Formula; Symmetry; Case; Method; Remark; Result
Zn–Cl bond cleavage in adsorbed ZnCl on Ni(111), leaving Zn* and Cl*; -; -; rev-vdW-DF2; this method puts whole depositions too far uphill; surface reaction energy ΔE, each adsorbate in its own cell -0.23 eV
Nb3B3C; Cmcm, no. 63; r2SCAN-optimized geometry with lattice parameters c < a < b; HSE06 + Boltzmann transport with a constant mean free path; "the same calculation in r2SCAN missed its lab check; so anisotropic that a polycrystal's value can lie far from the mean"; "weak-field ordinary Hall coefficient at 295 K with the magnetic field along the a axis -6.35 ×10⁻¹⁰ m³/C; ordinary RH (B ∥ b, B → 0, 295 K) -1.43 ×10⁻¹⁰ m³/C; ordinary weak-field Hall coefficient at 295 K with the field along the c axis (negative for electron-like carriers) -5.84 ×10⁻¹⁰ m³/C; orientationally averaged weak-field ordinary Hall coefficient at 295 K -4.54 ×10⁻¹⁰ m³/C"